Relaxed structures from a DFT study of these cases, among others:
- the reaction O(surface) + 2 HCl(g) → 2 Cl(surface) + H2O(g) on initially bare α-Al2O3(0001), after replacing 0.7 O per nm² by 2 Cl each
- the reaction O(surface) + Cl2(g) → 2 Cl(surface) + 1/2 O2(g) on initially bare α-Al2O3(0001), after replacing 0.7 O per nm² by 2 Cl each
- the reaction O(surface) + 2 HCl(g) → 2 Cl(surface) + H2O(g) on initially bare α-Al2O3(0001), after replacing 2.9 O per nm² by 2 Cl each
- the reaction O(surface) + Cl2(g) → 2 Cl(surface) + 1/2 O2(g) on initially bare α-Al2O3(0001), after replacing 2.9 O per nm² by 2 Cl each
- the removal of one surface atom as AlCl3(g) on initially bare α-Al2O3(0001), after replacing 2.9 O per nm² by 2 Cl each
- the reaction O(surface) + 2 HCl(g) → 2 Cl(surface) + H2O(g) on initially bare α-Al2O3(0001), after replacing 5.1 O per nm² by 2 Cl each
- the reaction O(surface) + Cl2(g) → 2 Cl(surface) + 1/2 O2(g) on initially bare α-Al2O3(0001), after replacing 5.1 O per nm² by 2 Cl each
- the removal of one surface atom as AlCl3(g) on initially bare α-Al2O3(0001), after replacing 5.1 O per nm² by 2 Cl each

They can include metastable forms and reference structures, such as a clean host or a free molecule. Learned potentials proposed many of the starting structures, and made any amorphous part.

The surface at one coverage (Al56Cl2O83), relaxed in r2SCAN+rVV10 with the first 35 atoms held:
141
Lattice="12.5758 0 0 -6.2879 10.891 0 0 0 26" pbc="T T F"
Al 0.001 0 2
Al 8.085 1.556 2
Al 3.594 3.112 2
Al -0.897 4.668 2
Al 7.187 6.224 2
Al 2.696 7.78 2
Al -1.796 9.335 2
O 11.002 0.59 2.137
O 1.299 1.069 2.137
O 3.871 1.453 2.137
O 6.511 2.146 2.137
O 9.383 2.625 2.137
O -0.621 3.009 2.137
O 2.019 3.702 2.137
O 4.892 4.181 2.137
O 7.464 4.565 2.137
O -2.472 5.258 2.137
O 0.401 5.737 2.137
O 2.972 6.121 2.137
O 5.612 6.814 2.137
O -4.091 7.293 2.137
O -1.519 7.677 2.137
O 1.121 8.369 2.137
O 3.994 8.848 2.137
O 6.565 9.233 2.137
O -3.37 9.925 2.137
O -0.498 10.404 2.137
O 2.074 10.789 2.137
Al 5.391 1.038 3.002
Al 0.899 2.594 3.002
Al 8.984 4.149 3.002
Al 4.492 5.705 3.002
Al 0.001 7.261 3.002
Al -4.491 8.817 3.002
Al 3.594 10.373 3.002
Al 2.692 0.524 3.283
Al 10.777 2.071 3.28
Al 6.287 3.63 3.281
Al 1.802 5.186 3.284
Al -2.697 6.74 3.278
Al 5.391 8.299 3.285
Al 0.906 9.859 3.285
O 4.265 0.069 4.283
O 6.781 0.568 4.271
O 9.591 0.935 4.275
O -0.209 1.624 4.274
O 2.303 2.121 4.284
O 5.096 2.491 4.285
O 7.868 3.171 4.277
O 10.387 3.665 4.265
O 0.619 4.049 4.28
O 3.379 4.729 4.285
O 5.896 5.222 4.278
O 8.699 5.6 4.276
O -1.112 6.292 4.295
O 1.403 6.79 4.286
O 4.208 7.153 4.276
O 6.979 7.841 4.284
O -3.085 8.343 4.284
O -0.293 8.708 4.29
O 2.474 9.395 4.281
O 4.991 9.899 4.263
O -4.764 10.269 4.29
Al 12.568 0.001 5.146
Al -1.805 9.351 5.12
Al 8.079 1.545 5.181
Al 3.591 3.113 5.189
Al -0.887 4.646 5.159
Al 7.186 6.215 5.171
Al 2.71 7.784 5.18
Al 5.392 1.074 5.596
Al 0.908 2.59 5.599
Al 8.966 4.112 5.566
Al 4.494 5.702 5.588
Al 0.022 7.263 5.582
Al -4.508 8.835 5.632
Al 3.589 10.389 5.615
O 8.349 0.124 6.441
O -2.281 5.102 6.413
O 6.533 9.467 6.434
O -0.653 10.323 6.436
O 11.188 0.494 6.455
O 1.128 0.974 6.471
O 3.879 1.648 6.509
O 6.69 2.056 6.479
O 9.202 2.528 6.468
O -0.603 3.228 6.477
O 2.198 3.596 6.491
O 4.717 4.088 6.484
O 7.501 4.791 6.482
O 0.216 5.657 6.489
O 2.988 6.341 6.476
O 5.806 6.706 6.451
O 8.333 7.209 6.467
O -1.555 7.904 6.518
O 1.282 8.268 6.496
O 3.821 8.753 6.453
O -3.184 9.779 6.553
Al -2.689 6.616 7.257
Al 5.388 8.299 7.392
Al 10.752 2.07 7.495
Al 6.309 3.649 7.482
Al 1.822 5.207 7.485
Al 0.979 9.887 7.492
Al 2.637 0.475 7.573
Al -1.697 9.466 7.63
Al -0.028 0.065 7.683
Al 8.114 1.554 7.777
Al 3.6 3.106 7.768
Al -0.88 4.667 7.755
Al 7.206 6.316 7.784
Al 2.72 7.829 7.78
O -1.346 6.271 8.546
O 6.943 0.461 8.613
O 9.63 1.085 8.577
O -0.402 1.57 8.602
O 5.122 2.704 8.644
O 7.711 3.107 8.623
O -2.039 3.606 8.612
O 0.626 4.28 8.643
O 3.218 4.652 8.624
O 6.101 5.153 8.621
O 8.766 5.902 8.584
O 1.587 6.698 8.627
O 4.242 7.381 8.603
O 6.78 7.826 8.567
O -0.334 8.928 8.628
O 2.362 9.367 8.586
O -4.857 10.463 8.636
O 2.471 2.009 8.655
Al 0.008 7.277 8.739
O 5.236 9.814 8.735
O -2.199 10.821 8.66
Al 5.375 1.046 8.844
Al 0.9 2.616 8.83
Al 8.972 4.217 8.809
Al 4.517 5.724 8.804
Al 3.59 10.404 9.303
Al 6.855 9.245 9.538
Cl 3.583 10.39 11.419
Cl 7.194 9.066 11.59

The surface at one coverage (Al56Cl8O80), relaxed in r2SCAN+rVV10 with the first 35 atoms held:
144
Lattice="12.5758 0 0 -6.2879 10.891 0 0 0 26" pbc="T T F"
Al 0.001 0 2
Al 8.085 1.556 2
Al 3.594 3.112 2
Al -0.897 4.668 2
Al 7.187 6.224 2
Al 2.696 7.78 2
Al -1.796 9.335 2
O 11.002 0.59 2.137
O 1.299 1.069 2.137
O 3.871 1.453 2.137
O 6.511 2.146 2.137
O 9.383 2.625 2.137
O -0.621 3.009 2.137
O 2.019 3.702 2.137
O 4.892 4.181 2.137
O 7.464 4.565 2.137
O -2.472 5.258 2.137
O 0.401 5.737 2.137
O 2.972 6.121 2.137
O 5.612 6.814 2.137
O -4.091 7.293 2.137
O -1.519 7.677 2.137
O 1.121 8.369 2.137
O 3.994 8.848 2.137
O 6.565 9.233 2.137
O -3.37 9.925 2.137
O -0.498 10.404 2.137
O 2.074 10.789 2.137
Al 5.391 1.038 3.002
Al 0.899 2.594 3.002
Al 8.984 4.149 3.002
Al 4.492 5.705 3.002
Al 0.001 7.261 3.002
Al -4.491 8.817 3.002
Al 3.594 10.373 3.002
Al 2.69 0.513 3.278
Al 10.782 2.074 3.282
Al 6.293 3.63 3.285
Al 1.796 5.19 3.278
Al -2.697 6.742 3.281
Al 5.388 8.301 3.28
Al 0.901 9.853 3.278
O 4.289 0.06 4.274
O 6.797 0.543 4.291
O 9.597 0.932 4.271
O -0.211 1.622 4.276
O 2.298 2.123 4.277
O 5.114 2.495 4.28
O 7.873 3.18 4.3
O 10.376 3.667 4.279
O 0.625 4.049 4.271
O 3.39 4.723 4.288
O 5.887 5.219 4.297
O 8.684 5.591 4.286
O -1.129 6.306 4.268
O 1.403 6.787 4.273
O 4.215 7.152 4.28
O 6.964 7.839 4.274
O -3.091 8.331 4.276
O -0.296 8.705 4.282
O 2.467 9.407 4.278
O 4.995 9.904 4.273
O -4.778 10.265 4.26
Al 3.602 3.099 5.127
Al -0.915 4.684 5.13
Al 7.189 6.229 5.145
Al -1.809 9.324 5.138
Al 0.017 0.005 5.176
Al 8.106 1.555 5.166
Al 2.693 7.788 5.16
Al 5.39 0.987 5.608
Al 0.911 2.576 5.601
Al 4.51 5.703 5.626
Al -0.038 7.288 5.62
Al -4.505 8.819 5.603
Al 3.625 10.379 5.598
Al 8.976 4.147 5.655
O 1.12 0.958 6.444
O 3.859 1.655 6.405
O 6.702 2 6.414
O -0.593 3.259 6.413
O -2.296 5.17 6.449
O 0.167 5.632 6.384
O 2.981 6.315 6.437
O 3.776 8.735 6.414
O 6.544 9.449 6.428
O -3.216 9.847 6.411
O 8.439 0.134 6.508
O 11.171 0.504 6.471
O 9.205 2.461 6.497
O 2.241 3.635 6.494
O 7.39 4.776 6.512
O 5.802 6.684 6.517
O 8.31 7.202 6.453
O 1.274 8.233 6.489
O -0.666 10.217 6.473
O 4.695 4.115 6.587
O -1.505 7.911 6.571
Al 1.687 5.218 7.182
Al 10.881 2.135 7.35
Al 5.34 8.349 7.316
Al 1.015 9.897 7.333
Al 6.297 3.489 7.383
Al 2.636 0.536 7.527
Al -2.607 6.731 7.635
Al 3.653 2.949 7.675
Al -1.003 4.61 7.707
Al 7.3 6.291 7.666
Al -1.977 9.396 7.653
Al 12.552 0.02 7.793
Al 7.999 1.55 7.795
Al 2.669 7.655 7.793
O 6.842 0.366 8.497
O -0.385 1.594 8.523
O 10.439 3.499 8.505
O 4.128 0.003 8.554
O 2.412 2.1 8.578
O 5.134 2.665 8.567
O 7.669 3.135 8.557
O 8.698 5.764 8.593
O 1.722 6.382 8.567
O 4.255 7.52 8.623
O 6.774 7.768 8.599
O 2.15 9.177 8.609
O 5.132 9.782 8.573
O -4.777 10.425 8.602
O 0.579 4.257 8.663
O -1.176 6.128 8.65
O -2.925 8.271 8.657
Al -4.471 8.841 9.24
Al 5.383 1.029 9.275
Al 0.857 2.562 9.295
Al 8.968 4.141 9.27
Al 3.602 9.727 9.391
Al 0.335 5.914 9.541
Cl 9.475 0.975 9.667
Al 5.489 7.452 9.896
Cl 5.797 5.319 10.011
Cl 7.345 8.407 11.256
Cl 4.067 8.654 11.301
Cl 5.462 0.983 11.365
Cl 0.842 2.588 11.385
Cl 9.094 4.152 11.363
Cl 0.422 6.4 11.549

The surface at one coverage (Al56Cl8O80), relaxed in r2SCAN+rVV10 with the first 35 atoms held:
144
Lattice="12.5758 0 0 -6.2879 10.891 0 0 0 26" pbc="T T F"
Al 0.001 0 2
Al 8.085 1.556 2
Al 3.594 3.112 2
Al -0.897 4.668 2
Al 7.187 6.224 2
Al 2.696 7.78 2
Al -1.796 9.335 2
O 11.002 0.59 2.137
O 1.299 1.069 2.137
O 3.871 1.453 2.137
O 6.511 2.146 2.137
O 9.383 2.625 2.137
O -0.621 3.009 2.137
O 2.019 3.702 2.137
O 4.892 4.181 2.137
O 7.464 4.565 2.137
O -2.472 5.258 2.137
O 0.401 5.737 2.137
O 2.972 6.121 2.137
O 5.612 6.814 2.137
O -4.091 7.293 2.137
O -1.519 7.677 2.137
O 1.121 8.369 2.137
O 3.994 8.848 2.137
O 6.565 9.233 2.137
O -3.37 9.925 2.137
O -0.498 10.404 2.137
O 2.074 10.789 2.137
Al 5.391 1.038 3.002
Al 0.899 2.594 3.002
Al 8.984 4.149 3.002
Al 4.492 5.705 3.002
Al 0.001 7.261 3.002
Al -4.491 8.817 3.002
Al 3.594 10.373 3.002
Al 6.294 3.636 3.14
Al 2.683 0.513 3.283
Al 10.788 2.072 3.287
Al 1.794 5.188 3.275
Al -2.705 6.74 3.299
Al 5.41 8.3 3.309
Al 0.9 9.85 3.277
O -3.061 8.373 4.246
O 4.297 0.11 4.279
O 6.786 0.559 4.261
O 9.598 0.939 4.266
O -0.218 1.62 4.268
O 2.313 2.108 4.259
O 7.766 3.152 4.31
O 10.356 3.657 4.3
O 0.596 4.043 4.259
O 3.37 4.736 4.261
O 8.706 5.599 4.275
O -1.11 6.288 4.276
O 1.401 6.784 4.273
O 4.2 7.141 4.255
O 6.991 7.839 4.284
O -0.272 8.72 4.264
O 2.475 9.411 4.272
O 4.991 9.894 4.285
O -4.769 10.279 4.268
O 5.163 2.585 4.372
O 5.917 5.102 4.388
Al -1.779 9.342 5.135
Al 8.116 1.491 5.177
Al 3.515 3.128 5.198
Al -0.895 4.679 5.175
Al 2.675 7.801 5.15
Al -6.283 10.889 5.174
Al 7.265 6.307 5.437
Al 5.384 0.967 5.639
Al 0.851 2.579 5.591
Al 4.474 5.794 5.644
Al 0.012 7.266 5.595
Al -4.437 8.85 5.623
Al 3.593 10.374 5.627
Al 9.042 4.175 5.664
Al 6.284 3.68 5.757
O 1.104 0.962 6.418
O 6.69 2.044 6.398
O 2.165 3.582 6.388
O 7.516 4.732 6.398
O 0.201 5.625 6.444
O 5.749 6.78 6.41
O -1.492 7.914 6.415
O 3.781 8.707 6.421
O 6.6 9.447 6.443
O -3.124 9.887 6.434
O 8.368 0.12 6.472
O 11.184 0.485 6.451
O 3.937 1.687 6.519
O 9.168 2.505 6.502
O -0.637 3.239 6.457
O 4.667 4.109 6.456
O -2.302 5.193 6.501
O 2.948 6.351 6.462
O -4.182 7.279 6.464
O 1.305 8.244 6.473
O -0.656 10.276 6.471
Al 1.796 5.14 7.212
Al 5.376 8.333 7.223
Al 2.657 0.572 7.373
Al 10.822 2.047 7.412
Al -2.689 6.872 7.356
Al 0.949 9.846 7.513
Al -1.722 9.306 7.684
Al 7.992 1.62 7.757
Al -1.021 4.664 7.798
Al 2.66 7.754 7.76
Al -6.257 10.835 7.796
Al 3.721 3.163 7.876
O 6.865 0.461 8.523
O 2.481 2.005 8.52
O 5.151 9.705 8.491
O -0.356 1.506 8.611
O 10.536 3.474 8.598
O 3.004 4.62 8.628
O -1.404 6.222 8.59
O 1.48 6.587 8.607
O -2.92 8.258 8.588
O -0.246 8.863 8.619
O 2.363 9.302 8.576
O -4.712 10.469 8.568
O 9.588 1.126 8.724
O 0.558 4.227 8.665
O -2.215 10.73 8.794
O 5.108 2.641 8.922
Cl 4.461 7.102 9.029
Al 0.943 2.516 9.112
O 7.835 2.928 9.105
Al -0.116 7.242 9.151
Al 5.378 0.898 9.271
Al 3.656 10.277 9.256
Al -3.57 9.594 9.502
Al 9.493 2.699 9.718
Al 1.744 5.125 9.747
Al 6.37 3.309 9.961
Cl 6.228 5.047 11.073
Cl 1.592 3.293 11.169
Cl 0.513 6.469 11.199
Cl 5.983 1.438 11.346
Cl 3.681 10.3 11.363
Cl -3.585 9.535 11.586
Cl 9.733 3.019 11.759

The surface at one coverage (Al56Cl14O77), relaxed in r2SCAN+rVV10 with the first 35 atoms held:
147
Lattice="12.5758 0 0 -6.2879 10.891 0 0 0 26" pbc="T T F"
Al 0.001 0 2
Al 8.085 1.556 2
Al 3.594 3.112 2
Al -0.897 4.668 2
Al 7.187 6.224 2
Al 2.696 7.78 2
Al -1.796 9.335 2
O 11.002 0.59 2.137
O 1.299 1.069 2.137
O 3.871 1.453 2.137
O 6.511 2.146 2.137
O 9.383 2.625 2.137
O -0.621 3.009 2.137
O 2.019 3.702 2.137
O 4.892 4.181 2.137
O 7.464 4.565 2.137
O -2.472 5.258 2.137
O 0.401 5.737 2.137
O 2.972 6.121 2.137
O 5.612 6.814 2.137
O -4.091 7.293 2.137
O -1.519 7.677 2.137
O 1.121 8.369 2.137
O 3.994 8.848 2.137
O 6.565 9.233 2.137
O -3.37 9.925 2.137
O -0.498 10.404 2.137
O 2.074 10.789 2.137
Al 5.391 1.038 3.002
Al 0.899 2.594 3.002
Al 8.984 4.149 3.002
Al 4.492 5.705 3.002
Al 0.001 7.261 3.002
Al -4.491 8.817 3.002
Al 3.594 10.373 3.002
Al 6.29 3.639 3.135
Al 2.686 0.516 3.3
Al 10.795 2.069 3.275
Al 1.797 5.188 3.283
Al -2.703 6.749 3.299
Al 5.41 8.297 3.311
Al 0.895 9.848 3.271
O 6.784 0.559 4.233
O 9.607 0.936 4.244
O 2.474 9.403 4.248
O 4.28 0.12 4.301
O -0.216 1.62 4.294
O 2.306 2.11 4.283
O 7.771 3.165 4.271
O 10.374 3.67 4.277
O 0.603 4.034 4.274
O 3.368 4.734 4.252
O 8.721 5.605 4.286
O -1.124 6.289 4.3
O 1.385 6.784 4.255
O 4.205 7.133 4.251
O 6.99 7.835 4.305
O -3.064 8.383 4.265
O -0.285 8.718 4.258
O 5.004 9.89 4.266
O -4.759 10.279 4.293
O 5.163 2.582 4.373
O 5.927 5.108 4.382
Al 8.097 1.491 5.101
Al 2.668 7.78 5.117
Al 3.507 3.144 5.215
Al -0.87 4.671 5.161
Al -1.774 9.362 5.161
Al -6.264 10.87 5.181
Al 7.236 6.317 5.459
Al 0.893 2.575 5.646
Al 9.026 4.198 5.593
Al 0.007 7.28 5.609
Al 3.585 10.325 5.585
Al 5.353 0.998 5.68
Al 4.432 5.793 5.667
Al -4.434 8.861 5.669
Al 6.286 3.691 5.751
O 8.389 0.127 6.411
O 11.187 0.411 6.414
O 6.721 2.054 6.376
O 9.166 2.538 6.36
O 2.177 3.619 6.439
O 4.681 4.111 6.424
O 7.529 4.732 6.388
O 0.209 5.631 6.447
O 2.891 6.362 6.427
O -1.523 7.958 6.43
O 1.283 8.284 6.432
O 3.781 8.707 6.362
O -0.646 10.294 6.439
O 1.088 0.97 6.51
O -0.696 3.235 6.485
O -2.299 5.111 6.538
O 5.731 6.745 6.462
O -4.157 7.268 6.493
O 6.592 9.422 6.484
O 3.92 1.739 6.558
O -3.153 9.865 6.555
Al 10.74 1.97 7.127
Al -2.618 6.772 7.208
Al 5.303 8.263 7.29
Al 1.786 5.16 7.455
Al 0.954 9.86 7.541
Al 2.735 0.604 7.62
Al 8.088 1.509 7.634
Al 2.605 7.797 7.646
Al -1.724 9.447 7.741
Al 3.694 3.228 7.845
Al -0.878 4.776 7.786
Al 6.295 10.821 7.789
O 6.973 0.511 8.507
O 9.616 1.541 8.51
O 3.236 4.788 8.536
O -1.327 6.352 8.458
O 2.388 9.337 8.537
O -0.509 1.609 8.576
O 2.482 2.143 8.635
O 0.589 4.218 8.587
O 4.115 7.455 8.644
O -0.259 8.899 8.59
O 5.218 9.632 8.554
O 4.189 0.022 8.668
O 1.596 6.678 8.713
O -4.792 10.641 8.727
Al 0.924 2.623 9.204
Cl 5.424 2.846 9.323
Al -0.044 7.296 9.305
Cl -3.207 8.137 9.313
Al 3.824 9.188 9.548
Al 5.587 0.602 9.578
Cl -2.281 3.983 9.736
Al 3.341 6.125 9.699
Al 10.751 1.796 9.851
Al -4.421 9.859 10.232
Cl 5.401 5.687 10.785
Cl 10.095 0.145 11.101
Cl 0.108 2.278 11.231
Cl 3.077 7.964 11.242
Cl 6.596 8.816 11.211
Cl 2.382 4.808 11.444
Cl -0.303 7.072 11.367
Cl 6.254 0.028 11.469
Cl 2.916 0.138 11.61
Al 4.332 4.846 12.564
Cl 4.969 2.91 12.97
Cl 4.273 6.222 14.121

The surface at one coverage (Al56Cl14O77), relaxed in r2SCAN+rVV10 with the first 35 atoms held:
147
Lattice="12.5758 0 0 -6.2879 10.891 0 0 0 26" pbc="T T F"
Al 0.001 0 2
Al 8.085 1.556 2
Al 3.594 3.112 2
Al -0.897 4.668 2
Al 7.187 6.224 2
Al 2.696 7.78 2
Al -1.796 9.335 2
O 11.002 0.59 2.137
O 1.299 1.069 2.137
O 3.871 1.453 2.137
O 6.511 2.146 2.137
O 9.383 2.625 2.137
O -0.621 3.009 2.137
O 2.019 3.702 2.137
O 4.892 4.181 2.137
O 7.464 4.565 2.137
O -2.472 5.258 2.137
O 0.401 5.737 2.137
O 2.972 6.121 2.137
O 5.612 6.814 2.137
O -4.091 7.293 2.137
O -1.519 7.677 2.137
O 1.121 8.369 2.137
O 3.994 8.848 2.137
O 6.565 9.233 2.137
O -3.37 9.925 2.137
O -0.498 10.404 2.137
O 2.074 10.789 2.137
Al 5.391 1.038 3.002
Al 0.899 2.594 3.002
Al 8.984 4.149 3.002
Al 4.492 5.705 3.002
Al 0.001 7.261 3.002
Al -4.491 8.817 3.002
Al 3.594 10.373 3.002
Al 6.294 3.637 3.135
Al 2.682 0.509 3.288
Al 10.791 2.066 3.292
Al 1.79 5.194 3.279
Al -2.706 6.736 3.29
Al 5.406 8.301 3.31
Al 0.904 9.849 3.278
O 3.361 4.737 4.246
O -3.064 8.368 4.233
O 4.292 0.11 4.281
O 6.786 0.556 4.263
O 9.594 0.935 4.264
O -0.202 1.624 4.278
O 2.312 2.122 4.291
O 7.767 3.143 4.318
O 10.358 3.639 4.292
O 0.62 4.045 4.287
O 8.704 5.593 4.26
O -1.114 6.282 4.269
O 1.394 6.788 4.292
O 4.19 7.137 4.254
O 6.989 7.842 4.273
O -0.272 8.715 4.256
O 2.466 9.405 4.28
O 4.993 9.896 4.285
O -4.772 10.282 4.265
O 5.166 2.574 4.351
O 5.918 5.098 4.369
Al 3.543 3.153 5.144
Al -1.783 9.335 5.106
Al 0.009 0.004 5.193
Al 8.116 1.478 5.181
Al -0.901 4.663 5.172
Al 2.674 7.798 5.186
Al 7.246 6.298 5.414
Al 0.884 2.562 5.638
Al 9.031 4.141 5.646
Al 4.463 5.797 5.649
Al 0 7.281 5.602
Al -4.462 8.851 5.602
Al 3.605 10.366 5.63
Al 5.384 0.95 5.656
Al 6.296 3.672 5.757
O 11.184 0.505 6.433
O 6.681 2.031 6.41
O 4.665 4.086 6.4
O 7.521 4.734 6.377
O -2.299 5.148 6.447
O 5.745 6.781 6.38
O -4.198 7.277 6.433
O -1.504 7.924 6.406
O 3.761 8.709 6.419
O 6.598 9.441 6.445
O -3.151 9.866 6.417
O -0.633 10.241 6.434
O 8.369 0.111 6.478
O 1.136 0.938 6.466
O 3.929 1.687 6.51
O 9.161 2.491 6.515
O -0.6 3.246 6.472
O 2.215 3.652 6.503
O 0.137 5.65 6.455
O 2.935 6.325 6.468
O 1.275 8.224 6.538
Al -2.697 6.794 7.213
Al 5.356 8.329 7.228
Al 1.665 5.252 7.262
Al 10.84 2.051 7.411
Al 0.964 9.829 7.491
Al 2.713 0.497 7.556
Al -1.811 9.381 7.61
Al 3.601 3.043 7.687
Al 7.978 1.563 7.768
Al -0.995 4.688 7.826
Al -6.233 10.842 7.814
Al 2.64 7.72 7.865
O 5.124 9.744 8.444
O 2.422 2.013 8.54
O -1.565 6.202 8.549
O 6.88 0.421 8.559
O -0.351 1.511 8.607
O -1.988 3.467 8.599
O -2.884 8.18 8.556
O 2.336 9.307 8.614
O -4.712 10.368 8.65
O -2.152 10.822 8.614
O 0.68 4.287 8.687
O 1.698 6.426 8.656
O 9.554 1.154 8.766
O -0.448 8.977 8.818
Cl 4.497 7.154 8.969
Al 0.909 2.545 9.209
Cl 7.591 3.277 9.318
Al 3.665 10.273 9.277
Cl 4.213 4.148 9.36
Al -1.379 7.61 9.582
Al -4.087 9.036 9.56
Al -0.679 10.753 9.628
Al 9.671 2.673 9.825
Al 1.389 5.451 10.115
Cl 7.176 7.661 10.414
Cl 4.835 1.453 11.111
Cl -0.393 6.452 11.195
Cl -2.496 9.006 11.201
Cl 1.123 3.177 11.263
Cl 4.028 10.378 11.342
Cl 0.653 10.023 11.443
Cl 2.756 6.048 11.618
Cl 10.193 3.03 11.788
Al 6.001 0.607 12.839
Cl 7.357 2.019 13.52
Cl -1.549 10.561 14.204

The surface at one coverage (Al56Cl20O74), relaxed in r2SCAN+rVV10 with the first 35 atoms held:
150
Lattice="12.5758 0 0 -6.2879 10.891 0 0 0 26" pbc="T T F"
Al 0.001 0 2
Al 8.085 1.556 2
Al 3.594 3.112 2
Al -0.897 4.668 2
Al 7.187 6.224 2
Al 2.696 7.78 2
Al -1.796 9.335 2
O 11.002 0.59 2.137
O 1.299 1.069 2.137
O 3.871 1.453 2.137
O 6.511 2.146 2.137
O 9.383 2.625 2.137
O -0.621 3.009 2.137
O 2.019 3.702 2.137
O 4.892 4.181 2.137
O 7.464 4.565 2.137
O -2.472 5.258 2.137
O 0.401 5.737 2.137
O 2.972 6.121 2.137
O 5.612 6.814 2.137
O -4.091 7.293 2.137
O -1.519 7.677 2.137
O 1.121 8.369 2.137
O 3.994 8.848 2.137
O 6.565 9.233 2.137
O -3.37 9.925 2.137
O -0.498 10.404 2.137
O 2.074 10.789 2.137
Al 5.391 1.038 3.002
Al 0.899 2.594 3.002
Al 8.984 4.149 3.002
Al 4.492 5.705 3.002
Al 0.001 7.261 3.002
Al -4.491 8.817 3.002
Al 3.594 10.373 3.002
Al 10.793 2.073 3.074
Al 2.699 0.511 3.29
Al 6.283 3.636 3.275
Al 1.8 5.201 3.305
Al -2.68 6.747 3.298
Al 5.388 8.299 3.297
Al 0.892 9.846 3.3
O 7.878 3.181 4.226
O 4.285 0.078 4.255
O 6.796 0.545 4.267
O 9.649 1.036 4.304
O -0.308 1.599 4.276
O 2.298 2.133 4.294
O 5.114 2.501 4.267
O 10.465 3.539 4.325
O 0.627 4.044 4.304
O 3.378 4.733 4.299
O 5.879 5.222 4.268
O 8.701 5.572 4.255
O -1.119 6.295 4.284
O 1.418 6.82 4.252
O 4.207 7.165 4.304
O 6.988 7.815 4.251
O -3.082 8.327 4.269
O -0.306 8.723 4.325
O 2.49 9.442 4.291
O 4.983 9.895 4.272
O -4.784 10.291 4.279
Al 7.167 6.206 5.131
Al 8.003 1.572 5.165
Al 3.659 3.143 5.207
Al 2.675 7.781 5.199
Al -1.83 9.376 5.153
Al 6.321 10.797 5.317
Al -0.842 4.748 5.352
Al 5.409 1.053 5.639
Al 10.769 2.074 5.55
Al 1.052 2.673 5.586
Al 8.912 4.2 5.611
Al -4.479 8.758 5.616
Al 4.476 5.709 5.655
Al 0.012 7.34 5.686
Al 3.595 10.319 5.652
O 9.205 2.547 6.327
O 11.187 0.532 6.361
O 3.868 1.656 6.409
O 6.725 2.078 6.384
O -0.553 3.009 6.396
O 7.414 4.776 6.427
O -2.308 5.058 6.365
O 0.239 5.713 6.411
O 6.588 9.357 6.402
O -3.196 9.813 6.353
O 8.445 0.166 6.49
O 1.088 1.085 6.549
O 4.708 4.097 6.527
O 2.973 6.343 6.495
O 5.855 6.692 6.462
O 8.362 7.142 6.456
O 1.345 8.344 6.481
O 3.843 8.765 6.504
O -0.717 10.344 6.512
O 2.242 3.637 6.589
O -1.578 7.853 6.648
Al 2.677 0.473 7.299
Al -2.64 6.446 7.35
Al 5.434 8.283 7.271
Al 6.315 3.602 7.412
Al 1.638 5.267 7.389
Al 0.967 9.995 7.595
Al 8.365 1.659 7.732
Al 7.293 6.233 7.693
Al -0.251 1.744 7.839
Al 3.688 2.939 7.84
Al 2.759 7.787 7.816
Al -1.735 9.396 7.752
O 5.272 2.645 8.539
O 8.769 5.693 8.522
O 4.368 7.418 8.535
O 7.199 0.631 8.608
O 2.71 1.722 8.643
O 7.734 3.11 8.622
O 1.519 6.678 8.565
O -0.26 9.088 8.647
O -2.921 10.289 8.677
O 6.283 5.22 8.803
O 2.28 9.26 8.762
Cl 10.267 1.446 8.915
Cl 0.291 3.668 8.95
Cl 7.028 8.096 8.972
Cl 0.413 0.248 9.332
Cl 3.226 4.613 9.32
Al 0.382 7.674 9.427
Cl -1.501 6.603 9.502
Al 6.392 1.836 9.645
Al 4.934 6.125 9.583
Al 8.009 4.563 9.728
Al 2.876 0.554 9.998
Al 2.595 9.748 10.434
Cl 4.982 0.596 10.901
Cl 9.889 3.781 10.901
Cl 4.529 9.47 11.14
Cl 6.599 3.425 11.236
Cl 8.157 0.614 11.416
Cl 1.21 8.139 11.399
Cl 8.088 6.311 11.459
Cl 2.146 2.134 11.604
Cl -3.979 9.815 11.588
Cl 4.747 6.247 11.651
Al 9.556 5.145 12.641
Cl -1.288 6.267 13.004
Al 1.916 0.526 13.136
Cl -0.057 0.477 13.785
Cl 8.693 4.135 14.235
Cl 3.496 0.538 14.485
